First-principles data

compound & system & functional & remark & minimum bond distance r$_{min}$(Ti–O) [Å] & largest bond length d(Ti–O) [Å] & titanium–oxygen bond distance to the adsorbate [Å] \\
\hline
TiN(111), with a full layer of O in the places of the next N, and H on one O in three & surface Ti atom (bonded to 3 O, and to O of the adsorbate; 0.6 Å above the adsorbate-free surface's top heavy atom) beside intact adsorbed OH, coverage 1.08 per nm² & r2SCAN+rVV10 & an idealized termination; at best metastable, as a reacted form is lower; a bond of the surface opens & 1.79 & 1.97 & 1.81 \\